Calculated properties

Calculations on Zn2Cd5Se7 (R3m) with AM05 yield a calculated band gap of 0.69 eV. With HSE06, we obtain for tricopper arsenide (Pm-3m) a calculated band gap of 1.72 eV. With vdW-DF-cx, we obtain for Cd2Zn3Se3Te2 (R3m) a calculated band gap of 0.00 eV. With HSE06, we obtain for Pb2RbCsBr6 (P4/mmm) a calculated band gap of 2.30 eV. With HSE06, we obtain for ZnNiZrSi2 (I-4m2) a calculated band gap of 0.00 eV. Calculations on TiSHBr (R3m) (in the unit cell of TiSHCl) with rVV10 yield a calculated band gap of 0.95 eV. With GW (G₀W₀@HSE06), we obtain for Ag2CdSnSTe3 (Cm) (Cm order with 50% unlike pairs) a calculated band gap of 0.78 eV. With DD-RSH-CAM, we obtain for magnesium acetylide (P4_2/mnm) a calculated band gap of 4.76 eV. With sX-LDA, we obtain for VBaNaF6 (P312) (under biaxial strain of +0.5% in the (0001) plane) a calculated band gap of 5.19 eV. With HSE06, we obtain for PdFeOTe (Pmmn) (spins up-down-up-down) a calculated band gap of 0.00 eV. With r²SCAN+rVV10, we obtain for C8H8OSe2 (P-1) (under 2 GPa) a calculated band gap of 1.77 eV. With HISS, we obtain for SnReMo2S8 (Amm2) a calculated band gap of 0.00 eV.